First-principles data

- TS2 of H₂O₂-mediated oxidation of the In-P bond in the In(OH)₂(H₂O)-PH₂ cluster (InP model) in aqueous solution, 3 further explicit waters, etchant at 1 mol/L, multistep oxidation; at this point: In-O forms: B3LYP-D4/C-PCM In-P distance (bond to the leaving group) 2.555 Å, magnitude of the imaginary frequency 70 cm-1, In-O distance (forming bond) 2.604 Å, angle between the forming bond and the bond to the leaving group 85 degrees